{"compound": "clean (001) surface of C54-TiSi2", "system": "full inhibitor layer of butanethiol (bound by BuSH → C4H9S* + H*), 1.57 nm² cell, 5.1 molecules per nm²", "method": "r2SCAN+rVV10", "remark": "the slab has a lower form", "surface work function [eV]": 3.17}
{"compound": "single K atom on Se-deficient freestanding monolayer 1T-PtSe2, one Se atom removed from the top surface", "method": "rev-vdW-DF2 on r2SCAN+rVV10 geometries", "remark": "not checked against measurements; may not be converged", "through-sheet diffusion barrier from above, starting at the landing site [eV]": 3.90, "out-of-plane diffusion barrier across the sheet from the bottom side, from the landing site [eV]": 3.51}
{"compound": "clean ruthenium (0001) surface", "system": "tetrakis(ethylmethylamido)hafnium adsorbed on a full inhibitor layer of 3-hexyne (bound by hexyne → C6H9* + ½ H2; 3.2 per nm²), less one molecule per cell,, 1.57 nm² cell", "method": "r2SCAN+rVV10", "remark": "not checked against measurements", "molecular ΔE_ads (negative for binding) [eV]": -0.76}
{"compound": "glassy InGaZnO4", "system": "Ga atom (neighbours O at 1.84, 1.85, 1.87 and 1.93 Å; nearest metal Ga at 2.72 Å; 4.49 Å from the defect) at an O vacancy (charge +1; the missing O was bonded to 1 In and 2 Ga; nearest metals Ga at 2.2 Å, In at 2.3 Å, Ga at 2.9 Å, In at 2.9 Å and Zn at 3.6 Å)", "method": "LAK on r2SCAN geometries", "remark": "a learned potential made the glass; this form is never the stable one in HSE06", "local s spin magnetization inside the PAW sphere [electrons]": 0.004, "p contribution to the atom's net spin in its projector augmented-wave (PAW) sphere [electrons]": 0.004, "net spin of d character in the atom's projector augmented-wave sphere [electrons]": 0.001}
{"compound": "Al2SiO5 with an amorphous structure", "system": "reaction Al-O + HF → Al-F + H-O of one molecule with one Al-O bond, at one 1.72 Å bond picked for a low transition state, with the attacked Al bonded to 4 O, and the leaving O to 1 Si and 1 Al at an angle of 121° to the bond", "method": "PBE0-D3(BJ) on r2SCAN+rVV10 geometries", "remark": "barely checked against measurements; a learned potential made the glass; probably about 0.2 eV too low, to judge by coupled cluster on molecules; the search is unsure in glasses with a metal; next to no barrier is left with zero-point energy; the attacked bond doesn't fully break", "E_act with respect to the molecule's most favorable state next to the bond [eV]": 0.03}
{"compound": "clean copper (111) surface", "system": "reaction [C6H6N]* + HfCp2Cl2 → Cl* + [C6H6N]Hf(C5H5)2Cl (HfCp2Cl2 = dichlorobis(cyclopentadienyl)hafnium) at a full inhibitor layer of aniline (bound by aniline → C6H6N* + ½ H2; 5.4 per nm²), less one molecule per cell,, 1.48 nm² cell", "method": "optB88-vdW//r2SCAN+rVV10", "remark": "not checked against measurements; a surface atom is drawn up, over an unknown barrier", "energy of the adsorbed products relative to the separated reactants [eV]": 0.58, "net reaction energy with reactants and products at infinite separation [eV]": 2.25}
{"compound": "(010)-oriented 180° domain boundary in polar orthorhombic HfO2, space group Pca2_1", "system": "with the tetragonal pattern kept and the polar layers shifted by half a cell, at +2% biaxial strain across the polar axis", "method": "r2SCAN+rVV10", "remark": "not checked against measurements", "theoretical bandgap (of a single domain, on the supercell's k-mesh) [eV]": 4.98, "theoretical bandgap (with the walls, on the supercell's k-mesh) [eV]": 4.90, "ΔE_VBM relative to a single domain [eV]": 0.08, "conduction band edge relative to a single domain's [eV]": 0.00}
{"compound": "cristobalite-like GeSe2", "space_group": "I-42d", "system": "W on Ge's site", "method": "r2SCAN+rVV10", "remark": "this charge state isn't settled", "Bader charge of the W atom in charge state -2 [e]": 1.30}
{"compound": "Mo(CO)₆* → Mo(CO)₅* + CO* on Mo(110) precovered with 4.6 O atoms/nm²", "system": "1.75 nm² cell", "method": "r2SCAN+rVV10//rev-vdW-DF2", "remark": "the same calculation in rev-vdW-DF2 missed its lab check on clean surfaces' barriers", "energy barrier for the surface reaction from the adsorbed initial state [eV]": 0.25, "apparent activation energy relative to the gas-phase reactant [eV]": -4.50, "transition-state destabilisation relative to the clean surface, both energies referenced to the gas (positive = less stable) [eV]": 0.65}
{"compound": "VSi2", "space_group": "No. 180", "system": "F substituting for Si", "method": "RPBE + defect scattering theory", "remark": "not checked against measurements; only the initial slope, as a whole at.% may add far less; another form has nearly the same energy", "average residual resistivity per at.% over crystal directions, dilute limit [μΩ cm per at.%]": 62.2}
{"compound": "α-cristobalite SiO2(101) slab with single (Q3) silanols at a coverage of 4.9 nm⁻²", "system": "Hf atom (in Cl3H2HfO3Zr; bonded to 3 O, and to 2 O of the surface) of the adsorbed product of the step Hf-O-H* + ZrCl4 → Hf-O-ZrCl3* + HCl (earlier: HfCl4 binds at O-H and loses Cl as HCl, then H2O replaces the grafted group's Cl with OH, releasing HCl (three times)), coverage 0.61 per nm²", "method": "r2SCAN on r2SCAN+rVV10 geometries", "remark": "the product may have lower forms", "ground-state Bader charge of Hf [e]": 2.62, "Bader charge on core-ionised Hf, counting the hole's positive charge [e]": 2.79, "adsorbate Bader electron gain in the core-hole state (overstates charge transfer)": 0.32}
{"compound": "amorphous HfO2/amorphous InGaZn4O7 heterostructure", "system": "Zn atom (bonded to 5 O at 1.96 to 2.26 Å; 2.2 Å into the amorphous InGaZn4O7 from the interface) in a stack", "method": "HSE06 ΔSCF", "remark": "atoms' shifts narrowly missed their lab check; one small model of the interface", "ΔE_B(Zn 2p) referenced to the average line position inside the a-InGaZn4O7 layer [eV]": -0.21}
{"compound": "HfO2 (polar orthorhombic, No. 29) doped with Y and Nb on 3.12% and 3.12% of the cation sites respectively", "system": "stress-free, one quasi-random Hf30YNbO64 cell, uniform polarization reversal with oxygen crossing the cation planes, through Pbcm", "method": "LDA", "remark": "not checked against measurements", "energy barrier for polarization reversal [meV per formula unit]": 158.1, "end-point energy difference of the switching path (final minus initial) at fixed dopant arrangement [meV per formula unit]": 0.3, "half the switched polarization along c [μC cm⁻²]": 67.3}
{"compound": "bare TiN (100) substrate", "system": "surface Ti atom (bonded to 5 N, and to O of the adsorbate; 0.1 Å below the adsorbate-free surface's top heavy atom) beside intact adsorbed acetic acid, coverage 0.86 per nm²", "method": "RPBE ΔSCF on r2SCAN+rVV10 geometries", "remark": "its lab check passed, but had no case like this", "E_B(Ti 2p3/2) − E_B(substrate Ti 2p3/2) [eV]": 0.15}
{"compound": "Al-substituted polar orthorhombic HfO2 with Al on 6.25% of cation sites, having compensating vacancies on 1.56% and uncompensated vacancies on 1.56% of its O sites", "system": "stress-free, one quasi-random Hf30Al2O62 cell, uniform polarization reversal through the tetragonal structure", "method": "r²SCAN", "remark": "not checked against measurements; the tetragonal structure is distorted", "energy barrier for polarization reversal [meV per formula unit]": 77.5, "end-point energy difference of the switching path (final minus initial) at fixed dopant arrangement [meV per formula unit]": 55.9, "half the switched polarization along c [μC cm⁻²]": 49.8}
{"compound": "cyclo[CH2CH2CH2CH2CH]* → cyclo[CH2CH2CH2CHCH]* + H* on θ-CuAl2(001) with Al termination", "method": "optB88-vdW//rev-vdW-DF2", "remark": "not checked against measurements", "reaction energy at infinite separation of the adsorbed species [eV]": 0.08}
{"compound": "coincidence interface of Al-terminated θ-CuAl2(001) with two sheets of graphene", "system": "matched at 3:20 surface cells, rotated by 15°, graphene strained by 3.5% and -0.4%", "method": "r²SCAN", "remark": "not checked against measurements; an idealized interface; the partner is strained, as a thick film wouldn't be; a lower structure may exist", "work of cleavage in CuAl2, interfacial layer retained at the interface [J/m2]": 2.06}
{"compound": "NiSi", "space_group": "No. 62", "system": "isolated 1.17 nm thick (010) slab, 7 atomic layers, with 3.5 O atoms/nm² adsorbed in an ordered layer on the top face, 300 K, current along [001]", "method": "PBEsol on rescaled r2SCAN geometries", "remark": "not checked against measurements", "width-normalized ballistic conductance [G₀/nm]": 5.27, "conductance per unit cross-section in the ballistic limit [×10¹⁵ S/m²]": 0.350, "ballistic conductance per unit area normalised by its bulk value": 0.685, "conductivity relative to bulk at the same constant relaxation time": 0.336, "ballistic conductance ratio G/G_clean (same crystallographic direction)": 0.766}
{"compound": "IrF2* + H* → IrF* + HF* on Ir(111)", "method": "r2SCAN+rVV10//rev-vdW-DF2", "remark": "the same calculation in rev-vdW-DF2 missed its lab check", "energy barrier measured from the isolated adsorbed reactants [eV]": 0.38}
{"compound": "gaseous Zr(vinyl)Cl3", "system": "name: trichloro(vinyl)zirconium", "method": "binary-encounter-Bethe (BEB) theory on Hartree-Fock orbitals with an ωB97M-V threshold", "remark": "not checked against measurements; Hartree-Fock's electronic state may differ from DFT's", "total electron-impact ionization cross section at the peak [Å²]": 17.2, "electron ionization (EI) cross-section peak energy [eV]": 73}
{"compound": "O (interstitial) at the (110) RuAl // (0001) Ti coincidence interface", "system": "one solute atom per 1.26 nm², matched at 10:18 surface cells, rotated by 5.3°, Ti strained by -2.2% and -4.2%", "method": "GGA-PBEsol", "remark": "not checked against measurements; an idealized interface, with no sites tried inside the Ti; a lower, rearranged form isn't counted", "segregation energy at the most stable site, relative to an interstitial site in bulk RuAl (negative = favourable) [eV]": -3.71}
{"compound": "gas-phase reaction ZnMe(GeH3) → ZnMe + GeH3", "method": "a collision-limit estimate on CCSD(T)//PBE0-D3(BJ)", "remark": "not checked against measurements", "log10 of an upper bound on the high-pressure rate constant in s⁻¹ at 200 °C": -14.9, "log10 of an upper bound on the high-pressure rate constant in s⁻¹ at 300 °C": -9.2, "log10 of an upper bound on the high-pressure rate constant in s⁻¹ at 400 °C": -5.3}
{"compound": "HfSiO4", "space_group": "No. 141", "system": "Ga at an interstitial site, in the lowest form on its migration path", "method": "r²SCAN", "remark": "not checked against measurements", "charge-state +1 relaxation volume, Fermi level pinned to the valence band edge [Å3]": 11.8, "relaxation volume for q = +1, E_F at the CBM [Å3]": 15.7}
{"compound": "Cl-passivated Si0.5Ge0.5(100)-2×1 surface with one Cl atom per dimer atom", "system": "band of the Ge-Cl stretch of Cl bonded to Ge (4 modes per cell), 1.2 nm² cell", "method": "r2SCAN+rVV10", "remark": "one random arrangement of the alloy", "harmonic wavenumber of the lowest mode in the band [cm-1]": 401, "max. harmonic freq. in the band [cm-1]": 405}
{"compound": "Al(Me-amd)(C2H5)2 adsorbed on Al/Sc-terminated Al3Sc(111)", "system": "Me-amd: N,N'-dimethylacetamidinate", "method": "optB88-vdW//rev-vdW-DF2", "remark": "the same calculation in rev-vdW-DF2 missed its lab check on binding energies", "harmonic free energy of adsorption at 10 Pa and 200 °C [eV]": 0.16, "harmonic free energy of adsorption at 10 Pa and 300 °C [eV]": 0.50, "harmonic free energy of adsorption at 10 Pa and 400 °C [eV]": 0.85}
{"compound": "one Ar atom on free-standing monolayer 1H-MoS2 with two neighbouring S vacancies in the upper face", "method": "HSE06-D3(BJ) on r2SCAN+rVV10 geometries", "remark": "r2SCAN+rVV10 missed its lab check on the few such cases measured", "adsorption energy (in its physisorption well on the upper side, negative if bound) [eV]": -0.180}
{"compound": "the gas-phase dissociative ionization e⁻ + BCl3(PH3) → BCl2(PH3) + Cl⁺ + 2 e⁻", "method": "r2SCAN-D4//ωB97X-D3(BJ)", "remark": "not checked against measurements", "0 K thermochemical limit for the reaction [eV]": 17.28}
{"compound": "single Sb atom on suspended h-BN monolayer with a tetravacancy centred on one N whose 6 edge atoms are substituted by O", "method": "RPBE on r2SCAN+rVV10 geometries", "remark": "the same calculation in r2SCAN+rVV10 missed its lab check", "E_sheet + E_free atom − E_sheet+atom at the most stable site [eV]": -0.12, "penetration transition-state energy vs. free atom [eV]": 2.96, "energy at the most stable site relative to an adatom on the pristine sheet [eV]": 0.01, "energy difference between the penetration transition state and an adatom on the pristine sheet, positive if the transition state is higher [eV]": 2.84}
{"compound": "an isolated pair of neutral Al and Sr atoms", "system": "lowest electronic state found, head-on collision, by centre-of-mass energy", "method": "scalar-relativistic PBE0", "remark": "not checked against measurements", "distance of closest approach at 1000 eV [Å]": 0.505, "distance of closest approach at 3000 eV [Å]": 0.3293}
{"compound": "non-crystalline In–Ga–Zn oxide with [In]:[Ga]:[Zn] = 1:2:1", "system": "O atom (bonded to 1 In and 3 Zn; 2.93 Å from the defect) at an O vacancy (charge 0; the missing O was bonded to 1 In, 2 Ga and 1 Zn; nearest metals Ga at 1.6 Å, In at 1.7 Å, Ga at 2.1 Å, Zn at 2.5 Å and Zn at 3.6 Å)", "method": "LAK on r2SCAN geometries", "remark": "such values missed their lab check; a learned potential made the glass", "¹⁷O quadrupole coupling C_Q (eQV_zz/h) [MHz]": 1.56}
{"compound": "the gas-phase dissociative ionization e⁻ + FeH(CO)2 → Fe(CO)2 + H⁺ + 2 e⁻", "method": "B2GP-PLYP-D3(BJ)//ωB97X-D3(BJ)", "remark": "not checked against measurements; the double hybrid and the other functionals disagree; a ground state's spin is unsure; spin-contaminated", "0 K thermochemical limit for the reaction [eV]": 15.18}
{"compound": "Ti2N", "space_group": "P42/mnm", "system": "O trapped at a vacancy of N, O next to 6 Ti, including the vacancy's formation, O taken from H2O with release of H2, removed N referred to the pure element", "method": "RPBE on rescaled r2SCAN geometries", "remark": "not checked against measurements", "solution energy E_sol excluding zero-point energy [eV]": 0.97, "ΔE_sol (with r2SCAN ZPE correction) [eV]": 0.77}